Computed values

We ran HSE06+D3(BJ) on HfPtSSe3 [#6] and found that its volume is 21.0 Å³ per atom.